| formula | space group | case | theory | atomic volume [A^3/atom] |
|---|---|---|---|---|
| orthorhombic ZnBiI (zinc bismuth iodide) | Cmcm, No. 63 | +1.6% [001] uniaxial strain | r2SCAN+D3(BJ)-ATM | 36.2 |